ordered Sc0.4Ga0.2Al0.4N (space group #119) was studied in DFT-r2SCAN, where its density ρ equals 3.869 g/cc, its average nearest-neighbor distance equals 1.972 Å, its a-axis lattice constant equals 3.244 Å, its cell length c equals 23.13 Å and its mean Sc-site bond distance (CN = 4) equals 2.083 Å.

Mn3Si (space group #223) was studied in DFT-r2SCAN (remark: doubtful: the run may have ended in a false, metastable or unconverged electronic or spin state), where its density ρ equals 7.065 g/cc, its average nearest-neighbor distance equals 2.313 Å, its a-axis lattice constant equals 4.493 Å and its mean Mn-site bond distance (CN = 14) equals 2.611 Å. Experiment gives Mn3Si (β) a density of 6.6 g/cm³ (high-temperature form).